Simulation summary

The reaction O-H* + As(NMe2)3 → O-As(NMe2)2* + HNMe2 (first ligand exchange) on hydroxylated α-Al2O3(0001) surface with 15.3 nm⁻² of bridging OH (simulation box cross-sectional area: 1.37 nm2) was studied in RPBE//r2SCAN+rVV10 (remark: r2SCAN+rVV10 missed its lab check on barriers; includes a rearrangement after desorption), where its overall barrier (largest rise from any state to a later one, desorption included) equals 2.14 eV.
An N atom (bonded to 2 C and Ta; N-C 1.45 to 1.46 Å, N-Ta 2.04 Å; one of 2 alike) of intact adsorbed Ta(NMe2)5 on Ir(111) with a quarter monolayer of O adsorbed at fcc hollows in a (2×2) pattern (adsorbed at an areal density of 0.98/nm²) was studied in r2SCAN ΔSCF on r2SCAN+rVV10 geometries (remark: not checked against measurements; at best metastable, as a reacted form is lower; the hole is probably overscreened in this small cell), where its core-level N 1s binding-energy shift (relative to N bonded to 2 C and Ta in gaseous Ta(NMe2)5, which has several such atoms, after adding the adsorbate-free surface's work function) equals 0.57 eV and its final-state (screening) part of the N 1s shift (relative to N bonded to 2 C and Ta in gaseous Ta(NMe2)5, which has several such atoms, after adding the adsorbate-free surface's work function) equals -1.53 eV.
Within rev-vdW-DF2, the decomposition of adsorbed BHN(C(CH3)(NCH3))(CH3) to adsorbed N,N'-dimethylacetamidinate and adsorbed BH over Co(0001) (Me-amd: N,N'-dimethylacetamidinate) is found to have a B-N distance in the transition state (breaking bond) of 2.03 Å, a magnitude of the transition state's imaginary frequency (rigid slab) of 214 cm-1, a net Bader charge on the adsorbate in the transition state of -0.45 e and a zero-point correction to the forward barrier of -0.03 eV.
Within r2SCAN, vacancy-mediated migration of La in Al1 C1 V2 in P63/mmc (occupying the Al lattice site, associated with a missing Al atom) (remark: not checked against measurements; may not be converged with the cell's size) is found to have a solute-vacancy binding energy (positive if they attract) of 1.57 eV.
Within r2SCAN molecular dynamics, one impact of a neutral 25 eV Br atom on reconstructed β-Si3N4(0001) without any termination (normal impact, in-plane distance from the aim point 1.78 Å for N (depth 0.8 Å) and 0.46 Å for Si (depth 1.9 Å), sample at 0 K, depths referenced to the topmost host atom, negative outward) (remark: one trajectory, not a mean) is found to have a kinetic energy of the slab (at 1.2 fs) of 0.00 eV, a kinetic energy of the slab (at 9.2 fs) of 0.01 eV, a kinetic energy of the slab (at 17.2 fs) of 0.07 eV, a kinetic energy of the slab (at 25.2 fs) of 0.24 eV, a kinetic energy of the slab (at 34.8 fs) of 2.10 eV and a kinetic energy of the slab (at 37.4 fs) of 4.17 eV.
Within HISS, an O vacancy with added F near the interface of nitrided SiO2 on the polar faces of 4H-SiC (0.9 Å into the amorphous SiO2 from interface 1, the Si face, (0001), of 4H-SiC against nitrided SiO2) (remark: one site in one model; shallow levels aren't counted) is found to have a stable charge with the Fermi level at the VBM of 4H-SiC of 1 e and a stable charge with the Fermi level at the CBM of 4H-SiC of -1 e.
Within HSE06 ΔSCF, an Al atom (bonded to 4 O at 1.69 to 1.97 Å; 2.8 Å from the defect's centre; 3.4 Å into the amorphous Al2O3 from the interface) at an O vacancy (charge +2; 0.8 Å into the amorphous Al2O3 from the interface) in a stack of Al2O3 on the cation-terminated (001) face of In0.5Ga0.5As (remark: atoms' shifts narrowly missed their lab check; one small model of the interface; the alloy is an ordered stand-in; atoms move off their sites; the frozen core made Al's shifts 12% off in test molecules) is found to have a core-level Al 2p binding-energy shift (relative to the same atom without the defect) of 1.02 eV.
Within transition-state theory with Eckart tunneling on PBE0-D3(BJ)//ωB97X-D3(BJ), the gas-phase protolysis Rh(EtCp)(chd) + HCl → Rh(chd)Cl + EtCpH (EtCpH: 1-ethylcyclopentadiene, chd: 1,3-cyclohexadiene) (remark: the same calculation in ωB97M-V missed its lab check on rates) is found to have a log10 of the rate constant in cm³ molecule⁻¹ s⁻¹ (100 °C, high-pressure limit) of -24.4, a log10 of the rate constant in cm³ molecule⁻¹ s⁻¹ (200 °C, high-pressure limit) of -22.1, a log10 of the rate constant in cm³ molecule⁻¹ s⁻¹ (300 °C, high-pressure limit) of -20.6 and a log10 of the rate constant in cm³ molecule⁻¹ s⁻¹ (400 °C, high-pressure limit) of -19.5.
Within r2SCAN, a freestanding 1.27-nm-thick (10-10)-oriented thin film of Ti in P63/mmc (thickness 10 atomic layers, two Ti-terminated surfaces, each cut 0.85 Å above the underlying layer, T = 300 K, I ∥ [0001]) (remark: not checked against measurements; magnetic here, unlike the bulk, perhaps spuriously; functionals differ widely on its moments) is found to have a ballistic conductance per width of 9.00 G₀/nm, a ballistic conductance per cross-sectional area of 0.548 ×10¹⁵ S/m², a ratio to the bulk's ballistic conductance per area of 0.800, a ratio to the bulk's conductivity (at the same constant relaxation time) of 0.659 and a share of the ballistic conductance in the majority spin channel of 47 %.
Within r2SCAN, an In atom (bonded to 5 O; 3.53 Å from the defect) at an O vacancy (charge +2; the missing O was bonded to 1 In and 2 Ga; nearest metals Ga at 1.7 Å, In at 2.4 Å, Ga at 2.9 Å, Ga at 3.0 Å and In at 3.4 Å) in amorphous In-Ga-Zn oxide (In:Ga:Zn = 3:2:1) (remark: such values missed their lab check, which had only other elements; a learned potential made the glass; includes a lasting rearrangement of the glass) is found to have a quadrupole coupling C_Q of ¹¹⁵In of -318 MHz and a field-gradient asymmetry η of 0.13.
An O atom (bonded to 2 Ga and 1 Zn; 2.77 Å from the defect) at an O vacancy (charge 0; the missing O was bonded to 2 Ga and 1 Zn; nearest metals Ga at 1.7 Å, Zn at 1.7 Å, Ga at 2.4 Å, Ga at 3.2 Å and Ga at 3.5 Å) in amorphous Ga-Zn oxide (Ga:Zn = 2:1) was studied in LAK on r2SCAN geometries (remark: such values missed their lab check; a learned potential made the glass; the sign means little, as η is near 1), where its quadrupole coupling C_Q of ¹⁷O equals -5.12 MHz.
Vacancy-mediated migration of Ta in N1 Nb1 in P-6m2 (occupying the Nb lattice site, associated with a missing Nb atom) was studied in RPBE on r2SCAN geometries (remark: the same calculation in r2SCAN missed its lab check), where its activation energy of diffusion at a fixed vacancy concentration equals 2.99 eV.